## Al(CH3)Cl on η2-CuAl(001), Al/Cu termination, axes chosen so that b < c < a
rev-vdW-DF2 results
nearest-neighbour Al_ads–Cu_surf distance: 2.53 Å
shortest Al_ads–Al_surf distance: 2.73 Å
nearest-neighbour Cl_ads–Al_surf distance: 2.34 Å
intramolecular Al–C bond length of the adsorbed species: 1.97 Å
intramolecular C–H bond length of the adsorbed species: 1.10 Å
intramolecular Al–Cl bond length of the adsorbed species: 2.34 Å